| formula | space group | system | method | remark | result |
|---|---|---|---|---|---|
| CoGdIn$_5$ | #123 | (112) slab | RPBE | - | DFT-RPBE adsorption energy E$_{ads}$ of H -0.32 eV |
| B$_2$Ir$_3$Pu | #191 | (10-10) slab | RPBE | - | DFT-RPBE adsorption energy E$_{ads}$ of H -0.90 eV; DFT-RPBE adsorption energy E$_{ads}$ of S -2.527 eV; RPBE adsorption energy of H relative to that of S 1.62 eV |
| AsSSc$_3$ | #62 | (013) slab, slab: large | RPBE | - | DFT-RPBE adsorption energy E$_{ads}$ of H -1.17 eV; DFT-RPBE CH$_3$ adsorption energy -0.36 eV; RPBE-calculated ΔE$_{ads}$(H) − ΔE$_{ads}$(CH$_3$) -0.81 eV |
| Er$_2$In$_5$Ni$_3$ | #36 | (010) slab | RPBE | - | DFT-RPBE adsorption energy E$_{ads}$ of H -0.01 eV |
| orthorhombic Fe3B | Pnma | (011) surface | RPBE | - | DFT-RPBE adsorption energy E$_{ads}$ of H -0.62 eV |
| Ir$_7$Rh | #225 | (111) slab, slab: large | RPBE | - | DFT-RPBE adsorption energy E$_{ads}$ of H -0.34 eV; DFT-RPBE CO adsorption energy -1.784 eV; RPBE-calculated ΔE$_{ads}$(H) − ΔE$_{ads}$(CO) 1.45 eV |
| Ni$_5$RuSc$_6$ | #65 | (010) slab | RPBE | - | DFT-RPBE adsorption energy E$_{ads}$ of H -0.65 eV |
| Au$_2$Cu$_3$ | #83 | (121) slab | RPBE | - | DFT-RPBE adsorption energy E$_{ads}$ of H -0.03 eV; DFT-RPBE OH adsorption energy 0.26 eV; RPBE-calculated ΔE$_{ads}$(H) − ΔE$_{ads}$(OH) -0.30 eV |
| AlTe$_8$V$_4$ | #216 | (110) slab | RPBE | - | DFT-RPBE adsorption energy E$_{ads}$ of H 0.15 eV; DFT-RPBE adsorption energy E$_{ads}$ of Cl -0.84 eV; RPBE adsorption energy of H relative to that of Cl 0.99 eV |
| Pd$_5$Sr$_2$Zn$_4$ | #69 | (010) slab | RPBE | - | DFT-RPBE adsorption energy E$_{ads}$ of H -0.40 eV |
| B$_2$CoFe$_2$ | #65 | (111) slab, slab: large | RPBE | - | DFT-RPBE adsorption energy E$_{ads}$ of H -0.46 eV; DFT-RPBE adsorption energy E$_{ads}$ of Cl -0.89 eV; RPBE adsorption energy of H relative to that of Cl 0.44 eV |
| TiVB4 | P6/mmm | (10-12) surface | RPBE | - | DFT-RPBE adsorption energy E$_{ads}$ of H -0.69 eV; DFT-RPBE OH adsorption energy -1.02 eV; RPBE-calculated ΔE$_{ads}$(H) − ΔE$_{ads}$(OH) 0.33 eV |
| Nb3Cr3N | Fd-3m | (111) surface | RPBE | - | DFT-RPBE adsorption energy E$_{ads}$ of H -0.891 eV |
| GdMn2Ge2 | I4/mmm | (001) surface | RPBE | - | DFT-RPBE adsorption energy E$_{ads}$ of H -0.32 eV; DFT-RPBE adsorption energy E$_{ads}$ of N -0.55 eV; RPBE adsorption energy of H relative to that of N 0.23 eV |
| GaNb$_8$ | #69 | (001) slab | RPBE | - | DFT-RPBE adsorption energy E$_{ads}$ of H -0.77 eV; DFT-RPBE adsorption energy E$_{ads}$ of N -2.16 eV; RPBE adsorption energy of H relative to that of N 1.388 eV |
| alpha-BW | - | - | RPBE | - | DFT-RPBE adsorption energy E$_{ads}$ of H -0.406 eV |
| ordered Mg$_{0.25}$Hg$_{0.75}$Se | #215 | (100) slab | RPBE | relaxed again to a volume 10% larger than its try's | DFT-RPBE adsorption energy E$_{ads}$ of H 0.99 eV |
| ErIrPb | #189 | (11-21) slab | RPBE | - | DFT-RPBE adsorption energy E$_{ads}$ of H -0.539 eV; DFT-RPBE CO adsorption energy -1.82 eV; RPBE-calculated ΔE$_{ads}$(H) − ΔE$_{ads}$(CO) 1.28 eV |
| tetragonal N$_3$Nb$_4$ | - | (100) slab | RPBE | - | DFT-RPBE adsorption energy E$_{ads}$ of H -0.47 eV |
| Cu$_2$GeTe$_3$ | #44 | (010) slab, slab: large | RPBE | relaxed again to a volume 9% larger than its try's | DFT-RPBE adsorption energy E$_{ads}$ of H 0.54 eV |
| full-Heusler Co$_2$GeMn | - | (110) slab | RPBE | - | DFT-RPBE adsorption energy E$_{ads}$ of H -0.74 eV |
| Ba2YTaO6 | I4/m | - | RPBE | - | DFT-RPBE adsorption energy E$_{ads}$ of H 0.43 eV |
| In5PdDy (112) | P4/mmm | - | RPBE | - | DFT-RPBE adsorption energy E$_{ads}$ of H 0.17 eV |
| ZrOsGe | P-62m | (11-21) surface | RPBE | - | DFT-RPBE adsorption energy E$_{ads}$ of H -1.05 eV |